Formula & Symmetry & Functional & Remark & Energy of mixing ΔE_mix (reference states: Fe4PdNi5 and Mn4PdNi5, both in space group Pmmm) [meV per atom] \\
\hline
orthorhombic Mn2Fe2PdNi5 & Pmmm, no. 47 & LDA & doubtful: it includes the strain energy of another functional's geometry & -15.80 \\